r2SCAN+SOC gives D022 TaNi₃ (-3.6% biaxial strain parallel to (001), zero out-of-plane strain) a N(E) within ~0.2 eV of EF of 0.344 states/eV per atom, an average Fermi velocity of 4.706 10⁵ m/s, an elastic strain energy of 59.25 meV atom⁻¹ and an average in-plane stress (tensile positive) of -24.03 GPa.
LDA gives CaNi₂P₂ in I4/mmm a N(E) within ~0.2 eV of EF of 0.436 states/eV per atom.
r2SCAN predicts that D022 WNi₃ has a N(E) within ~0.2 eV of EF of 0.645 states/eV per atom and an average Fermi velocity of 3.265 10⁵ m/s.
r2SCAN gives In4N3Sb in Pmm2 a N(E) within ~0.2 eV of EF of 0.166 states/eV per atom.
r2SCAN predicts that L12 TiPd₃ ((111) biaxial strain, ε = -1.5%) (remark: doubtful: the average over energy may be far from the value at the Fermi level itself, and can even change the other way) has a N(E) within ~0.2 eV of EF of 0.487 states/eV per atom.
r2SCAN+SOC predicts that TiIr₂Zn in P4/mmm has a N(E) within ~0.2 eV of EF of 0.120 states/eV per atom.
LDA+SOC predicts that LaCu2P2 in P-3m1 has a N(E) within ~0.2 eV of EF of 0.589 states/eV per atom.
HSE06 predicts that Mo₂P₃ in P6̄m2 has a N(E) within ~0.2 eV of EF of 0.155 states/eV per atom.
r2SCAN-L predicts that Ga₂AlPSb₂ in P3m1 (under uniaxial strain of +0.75% in the [11̄00] direction) has a N(E) within ~0.2 eV of EF of 0.035 states/eV per atom.
HSE06 gives NbAg₄ in I4/m (-3% biaxial strain parallel to (001), zero out-of-plane strain) a N(E) within ~0.2 eV of EF of 0.601 states/eV per atom, an elastic strain energy of 26.87 meV atom⁻¹ and an average in-plane stress (tensile positive) of -9.121 GPa.
PBEsol gives TaHf2Mo3Al2 in C2 (on the lattice of TaNb2Mo3Al2) a N(E) within ~0.2 eV of EF of 1.042 states/eV per atom.
rev-vdW-DF2 predicts that CdSbAs in P3m1 has a N(E) within ~0.2 eV of EF of 0.399 states/eV per atom, an average Fermi velocity of 7.631 10⁵ m/s, an isotropic shear modulus μ (Hill approximation) of 18.73 GPa, a Young's modulus E in the Hill approximation of 48.42 GPa, a C11 of 70.28 GPa and a C12 of 16.85 GPa.
HSE06 gives Hf₆NiSb₂ in P6̄2m a N(E) within ~0.2 eV of EF of 0.419 states/eV per atom.
SCAN+rVV10 predicts that LaYAgCu in P4mm has a N(E) within ~0.2 eV of EF of 0.714 states/eV per atom and an average Fermi velocity of 4.530 10⁵ m/s.
HISS predicts that Nb6MoRh in Cmmm has a N(E) within ~0.2 eV of EF of 0.524 states/eV per atom.
r2SCAN+D3(BJ) gives AlLa in Pm3̄m (in the unit cell of MgLa) a N(E) within ~0.2 eV of EF of 0.372 states/eV per atom, an average Fermi velocity of 5.156 10⁵ m/s, a directionally averaged bare plasma frequency of 3.118 eV and a direction-averaged ρλ of 33.65 10⁻¹⁶ Ω m².
r2SCAN+SOC gives gamma'-MoC in P6₃/mmc (8 GPa) a N(E) within ~0.2 eV of EF of 0.325 states/eV per atom.
MS2 predicts that MgSc2Al in Fm-3m has a N(E) within ~0.2 eV of EF of 0.587 states/eV per atom and an average Fermi velocity of 3.553 10⁵ m/s.
rev-vdW-DF2 gives InB₄P₅ in R3m a N(E) within ~0.2 eV of EF of 0.196 states/eV per atom.
PBEsol predicts that Nb₂BSb in P6₃/mmc has a N(E) within ~0.2 eV of EF of 0.354 states/eV per atom.
r2SCAN gives Mo₅PtAl₂ in P4̄m2 a N(E) within ~0.2 eV of EF of 0.699 states/eV per atom.
HSE06 predicts that Ta3Al2Si4 in C2 (on the lattice of Mo3Al2Si4) has a N(E) within ~0.2 eV of EF of 0.124 states/eV per atom.
rev-vdW-DF2 gives LaY₂Sn in P4/mmm a N(E) within ~0.2 eV of EF of 1.257 states/eV per atom.
MS1 gives TiW₂ in Fd3̄m a N(E) within ~0.2 eV of EF of 0.429 states/eV per atom and a ΔE (vs. P3̄m1 phase) of 76.48 meV atom⁻¹.
MS2 predicts that Zr3Ir2CuAl3 in P-62m has a N(E) within ~0.2 eV of EF of 0.357 states/eV per atom.
HSEsol+SOC gives TiNb2C2 in Immm a N(E) within ~0.2 eV of EF of 0.303 states/eV per atom.
AM05 predicts that Sc₂Zr₂FeRuCo₂ in I4mm has a N(E) within ~0.2 eV of EF of 0.421 states/eV per atom.
HSE06 predicts that CuAl in Cmme (remark: doubtful) has a N(E) within ~0.2 eV of EF of 0.197 states/eV per atom.
r2SCAN gives Hf₅Ni in P4/mmm (in the unit cell of Hf₅Pd) a N(E) within ~0.2 eV of EF of 1.011 states/eV per atom.
AM05 gives ZnPd₅As in P4/mmm a N(E) within ~0.2 eV of EF of 0.412 states/eV per atom.
r2SCAN+SOC gives HfMoSn in I4/mmm a N(E) within ~0.2 eV of EF of 0.638 states/eV per atom.
WC predicts that CaAgZnSi2 in I-4m2 (+1.5% biaxial strain in the (001) plane) has a N(E) within ~0.2 eV of EF of 0.219 states/eV per atom.